At the HSE06 (partly with r²SCAN force constants) + T-matrix and Boltzmann transport level, Y at the Si position (YSi) in 3C-SiC (charge -1, no free-carrier scattering, 1e20 defects/cm³) (remark: the same calculation in r2SCAN missed its lab check on dopants that give free carriers; the defect's scattering is probably a little low; may not be converged in the phonon mesh; from a small supercell, whose images affect the defect strongly) shows a κ_lat at room temperature with the defect modeled as a pure force-constant perturbation of 249 W/m-K.
According to rev-vdW-DF2, Ir(Me-amd) adsorbed on Si-terminated IrSi(011) (axes b < a < c) (Me-amd: N,N'-dimethylacetamidinate) has a Bader charge on the adsorbate (net) of -1.08 e, a work-function difference between the surface with and without the adsorbate, one adsorbate per 1.57 nm² of -0.95 eV and an ω_max of the adsorbate (harmonic) of 3079 cm-1.
At the harmonic transition-state theory on rev-vdW-DF2 level, the elementary step *EtCp → *cyclo[C(CHCH3)CHCHCHCH] + *H over Rh(211) (remark: this method missed its lab check on barriers) shows a 200 °C forward rate constant, log10(k/s⁻¹) of 10.0, a 300 °C forward rate constant, log10(k/s⁻¹) of 10.5, a 400 °C forward rate constant, log10(k/s⁻¹) of 10.8 and a base-10 logarithm of the per-site reverse rate constant in s⁻¹ at 300 °C and unit coverages of 6.3.
At the transition-state theory on ωB97M-V//r²SCAN+rVV10 level, the reaction O-H* + MoCp2H2 → O-MoH(C5H5)2* + H2 (MoCp2H2 = bis(cyclopentadienyl)dihydridomolybdenum) on amorphous SiO2 with 4.1 OH per nm² (1.45 nm² cell, gas at 10 Pa) (remark: r2SCAN+rVV10 missed its lab check on sticking probabilities; a higher saddle may lie on the way; one patch of a glass that a learned potential made; the reference surface relaxed to a lower form; the slab has a lower form; the surface rearranged as it relaxed) shows a log10 of the rate constant of the reverse reaction in s⁻¹ at 250 °C of -0.8 and a log10 of the reactive uptake coefficient at 250 °C of -6.8.
According to r²SCAN+rVV10, a shorted capacitor of wurtzite Al0.67Sc0.33N (0001) between B-ended ZrB2(0001) electrodes (8 cation planes thick, ordered alloy with zigzag chains of the rarer cation, AlB2-type ZrB2 strained to fit the film, abrupt single-domain model, at the interface that the polarization points away from) (remark: not checked against measurements) has an areal density of Sc(film)–Zr(electrode) contacts of 3.6 per nm², a minimum distance between Sc in the film and Zr in the electrode of 3.56 Å and a ⟨d⟩ of Sc(film)–Zr(electrode) contacts of 3.56 Å.
According to rev-vdW-DF2, HCHO adsorbed on Mo(110) has a shortest C-Mo distance (adsorbate C, surface Mo) of 2.28 Å, a shortest H-Mo distance (adsorbate H, surface Mo) of 2.08 Å, a shortest O-Mo distance (adsorbate O, surface Mo) of 2.08 Å, a length of the longest C-H bond within the adsorbed species of 1.15 Å and an adsorbate C–O bond length of 1.44 Å.
According to rev-vdW-DF2, Si-terminated CoSi2(111) with subsurface interstitial B (2.0 B atoms/nm², most stable site 2.58 to 5.16 Å deep) has a B local vibrational mode (LVM) frequency, lowest of three, host frozen of 417 cm-1, a ν_mid(B) (middle of 3 modes, fixed host) of 429 cm-1 and a highest of the three B normal-mode frequencies in a rigid host of 699 cm-1.
According to ωB97M-V//ωB97X-D3(BJ), the gas-phase oxidative addition RhCp + CH4 → RhH(CH3)Cp (remark: this method missed its lab check on activation energies; DFT didn't confirm the whole path; part of the path wasn't followed, so the barrier may be higher) has an enthalpy of the transition state at 298 K relative to the separated reactants for step 2 of 2 on the triplet pathway of 34.3 kJ/mol.
According to GGA-PBEsol, W on Ga's site in β-Ga2O3 (C2/m) (octahedral Ga site, charge +3) has a W–O distance to the 2 nearest O neighbors of 1.86 Å, a k_stretch(W–O) for the 2 nearest O atoms of 18.5 eV/Å², an interatomic distance r(W–O) to the 3rd closest O atom of 1.92 Å, a k_stretch(W–O) for the 3rd nearest O of 12.1 eV/Å², a distance between W and its 4th closest O neighbour of 1.95 Å and a bond-stretching force constant k between W and its 4th closest O atom of 10.6 eV/Å².
At the optB88-vdW//r²SCAN+rVV10 level, the reaction O-H* + MoCl5 → O-MoCl4* + HCl at a full inhibitor layer of bis(dimethylamino)dimethylsilane (bound by SiMe2(NMe2)2 + H* → SiC4H12N* + C2H7N; 1.8 per nm²) on amorphous Al2O3 surface with an OH density of 7.2 nm⁻² (1.11 nm² cell) (remark: not checked against measurements; one patch of a glass that a learned potential made; the slab has a lower form; the top may be a constrained point on the way into the layer) shows a transition-state energy relative to the separated reactants of -0.54 eV and a ΔETS = ETS(with inhibitor) − ETS(without inhibitor), best site on each surface of 0.69 eV.
At the rev-vdW-DF2 level, GeCl4 on clean Ir(111) (coverage 0.98 per nm², intact) (remark: partly dissociated, with a bond stretched by over 18%; at best metastable, as a reacted form is lower in r2SCAN+rVV10) shows a shortest adsorbate–surface Ge–Ir distance of 2.44 Å.
At the rev-vdW-DF2 level, the surface step CH3CH(CH3)NC(CH3)O* + O* → CH3C(CH3)NC(CH3)O* + OH* on the (111) face of copper (remark: this method missed its lab check) shows an activation energy relative to the separately adsorbed reactants of 0.91 eV.
At the LC-ωPBE-D3(BJ)/SMD//B3LYP-D4 level, the aqueous cleavage of the Si-N bond of Si(NH2)3-N(SiH3)2 (a cluster model of silicon nitride) by HF with H3PO4 (3 further explicit waters, etchant at 1 mol/L, its parts already together, associative path) (remark: this method missed its lab check; probably overstates the barrier, as another protonated group would leave first; ωB97M-V's Si-N barriers are far below those from measured etch rates) shows a largest free energy barrier at 25 °C measured from the reactants or any preceding on- or off-pathway minimum of 131.6 kJ/mol and a log10 of the Eyring rate constant per bond (s⁻¹) at 25 °C and 1 M preassociated etchant of -10.3.
According to ωB97M-V//PBE0-D3(BJ), the gas-phase reaction VOCl3 + NH3 → VOCl2(NH2) + HCl (remark: not checked against measurements; the barrier from the reactants' complex may be much higher) has a ΔH‡ (298 K), one step, relative to separated reactants of 77.5 kJ/mol, a single-step activation free energy from separated reactants at 298 K and 1 bar of 118 kJ/mol, a single-step activation free energy from separated reactants at 500 K and 1 bar of 147 kJ/mol and a single-step activation free energy from separated reactants at 700 K and 1 bar of 175 kJ/mol.
At the RPBE ΔSCF on r²SCAN+rVV10 geometries level, a C atom (bonded to H, 2 C and Zr; one of 5 alike) of intact adsorbed ZrCp(NMe2)3 on bare TiN(100) surface (coverage 0.86 per nm²) (remark: not checked against measurements; the hole is probably overscreened in this small cell; a charge-transfer final state, so the main line may lie higher) shows a core-level C 1s binding-energy shift (relative to C bonded to H, 2 C and Zr in gaseous ZrCp(NMe2)3, after adding the adsorbate-free surface's work function) of -1.79 eV.
According to GGA-PBEsol, Ca and Ta co-doped wurtzite AlN (33.3% and 16.7% of cation sites, respectively) (stress-free, one quasi-random Al24Ca16Ta8N48 cell, single domain) (remark: the same calculation in r2SCAN+rVV10 missed its lab check; uncertain, as one strain is very soft) has a d31 of -13.7 pm/V and a d15 of -4.1 pm/V.
At the HSE06 on r²SCAN+rVV10 geometries level, Hf0.5Zr0.5O2 (polar orthorhombic, Pca2_1) co-doped with Al on 12.5% and Ge on 6.25% of cation sites, with charge-compensating vacancies on 3.12% of the O sublattice (stress-free, one quasi-random Hf13Zr13Al4Ge2O62 cell, uniform polarization reversal with the polar and spacer layers swapping roles) (remark: not checked against measurements; the polar phase is strongly distorted; the band's highest image may be no saddle; may be too low, as this method's own top may lie elsewhere; another path to the same state is lower) shows a ferroelectric switching barrier of 14.9 meV per formula unit.
At the PBEsol ΔSCF on r²SCAN+rVV10 geometries level, an In atom (in C2H6In; bonded to 2 C, and to 2 Ni and 2 Al of the surface) of reacted InMe3 (split into C2H6In (on Al and Ni) and CH3 (on Al and Ni)) on bare NiAl(110) (coverage 1.08 per nm²) (remark: its lab check passed, but had no case like this; its calibration, in a metal, may not carry over; other products may be lower) shows an In 3d5/2 core-level binding energy relative to EF (calibrated against one experimental peak) of 443.69 eV.
According to RPBE//r²SCAN+rVV10, the ligand transfer F* + Al(CH3)3 → CH3* + AlF(CH3)2, which hands CH3 to the added Zr atom (originally bonded to 6 F) on β-ZrF4(100) slab with one ZrF4 unit added (1.54 nm² cell) (remark: r2SCAN+rVV10 missed its lab check on barriers; a lower path may exist; the product has a lower form) has a highest overall barrier between any state and a later state, with the desorption step counted of 1.54 eV.
At the rev-vdW-DF2//r²SCAN+rVV10 level, the etch step CH2F2(g) → CH2 (on 1 N) + 2 F (each on 1 Al) (CH2F2 breaking its C-F bond) on bare AlN(10-10) (0.93 nm² cell) (remark: not checked against measurements) shows an activation energy from the adsorbed state of 0.75 eV, a transition-state energy relative to the separated reactants of -0.08 eV and a reverse barrier height of 5.26 eV.
According to r²SCAN-D4//ωB97X-D3(BJ), gaseous Si(NHSiMe3)⁻ (triplet, anion of: (trimethylsilylamido)silicon) (remark: the singlet is spin-contaminated, so the true gap may differ much; a ground state's spin is unsure) has a singlet energy relative to the triplet (without ZPE) of 0.11 eV.
At the RPBE on rescaled rev-vdW-DF2 geometries level, substitutional Ga on one Si site 4.1 Å below the Si-terminated NbSi2(10-12) surface (remark: the same calculation in rev-vdW-DF2 missed its lab check on pure metals) shows an E_subst for Ga replacing Si, with μ(Ga) = E(GaH3, gas) − (3/2)E(H2, gas) and μ(Si) = E(solid Si) per atom of -0.57 eV.
At the PBE0-D3(BJ)//ωB97X-D3(BJ) level, the process e⁻ + GeF(OH)3 → GeF(OH)2 + OH⁻ (dissociative attachment, gas phase) (remark: not checked against measurements) shows a thermochemical threshold Eth(0 K) of 2.68 eV.
According to transition-state theory with Eckart tunneling on PBE0-D3(BJ)//ωB97X-D3(BJ), the gas-phase reaction Hf(CH3)2Cp2 + cyclo[NHSiH2NHSiH2] → Hf(cyclo[NSiH2NHSiH2])(CH3)2Cp + CpH (second reactant: a molecular model of a silazane ring of two Si; surface modeled: silicon nitride) (remark: not checked against measurements; a structure keeps a stray imaginary mode) has a common logarithm of the high-pressure limiting rate coefficient in cm³ molecule⁻¹ s⁻¹ at 100 °C of -30.7, a common logarithm of the high-pressure limiting rate coefficient in cm³ molecule⁻¹ s⁻¹ at 200 °C of -27.6, a common logarithm of the high-pressure limiting rate coefficient in cm³ molecule⁻¹ s⁻¹ at 300 °C of -25.5 and a common logarithm of the high-pressure limiting rate coefficient in cm³ molecule⁻¹ s⁻¹ at 400 °C of -23.9.